First-principles data

* ordered Mg₀.₅Zn₀.₅Se (No. 122): M06 calculated lowest direct bandgap 3.738 eV
* YCuSi (yttrium copper silicide) (No. 63): GGA-PBEsol calculated band-gap energy 0.00 eV
* Be₃Zn₂Se₅ (beryllium zinc selenide) (No. 160): r²SCAN lowest optical phonon frequency at Γ (imaginary shown as negative) 45.70 1/cm, average high-frequency dielectric constant 5.878, orientationally averaged refractive index in the long-wavelength limit 2.424, Δn (ne − no) 0.017
* MgHg₃SSe₂Te (No. 8), (100) in-plane biaxial strain of -1.2%: r²SCAN distance from Te to its farthest first-shell neighbor 2.806 Å, εzz (z normal to the (100) plane) 1.066 %